[HSE06 on r2SCAN geometries] a-In–Ga–Zn–O with cation ratio In:Ga:Zn = 1:3:2, Ga atom (neighbours O at 1.82, 1.84, 1.87 and 1.89 Å; nearest metal Zn at 2.81 Å; 2.32 Å from the defect) at interstitial H (charge +1; as a hydroxyl; nearest metals Ga at 2.3 Å, Zn at 2.4 Å, Zn at 2.4 Å, Ga at 2.7 Å and Zn at 2.7 Å) (remark: such values missed their lab check; a learned potential made the glass): ⁷¹Ga NMR quadrupolar coupling parameter C_Q = -15.0 MHz, asymmetry η_Q of the quadrupole coupling tensor = 0.79
[r2SCAN+rVV10] antiparallel bilayer MgI2 with AbC AcB stacking, site letters run upward through the stack, cations lowercase and anions uppercase (remark: not checked against measurements): VBM at Γ relative to the vacuum level above = -6.710 eV, projected weight of the highest-energy valence band state on layer 1 from the bottom = 53 %, projected weight of the highest-energy valence band state on layer 2 from the bottom = 47 %, vacuum-aligned CBM at M (top-side vacuum reference) = -2.580 eV, projected weight of the lowest-energy conduction band state on layer 1 from the bottom = 37 %, projected weight of the lowest-energy conduction band state on layer 2 from the bottom = 63 %
[r2SCAN] amorphous In-Zn-O with In:Zn = 1:2, 15 O atoms (those within 4 Å of the defect) at an O vacancy holding one H (charge -1; as H on metal; the missing O was bonded to 4 Zn; nearest metals Zn at 1.7 Å, Zn at 1.7 Å, Zn at 1.9 Å, Zn at 2.3 Å and Zn at 3.2 Å) (remark: not checked against measurements; a learned potential made the glass; it may ionize in a larger cell; metals trap two of the electrons, and in HSE06 such forms are almost never as stable as charge +1; without the cell's charged background, about 0.2 eV higher per unit of positive charge): average initial-state O 1s core-level binding energy shift relative to the same atoms in the defect-free structure = -0.07 eV
[BEEF-vdW on rev-vdW-DF2 geometries] clean Ti(0001), ordered monolayer of the amine C10H6F17N (R-NH2 → RNH2*, R = 1H,1H,2H,2H-perfluorodecyl) (remark: this kind of calculation missed its lab check; r2SCAN+rVV10's magnetism here may be an artefact; at one density or more, without spin, though the layer may be magnetic): packing density with the lowest energy per molecule among 2.25, 2.69 and 3.37 = 3.37 molecules/nm²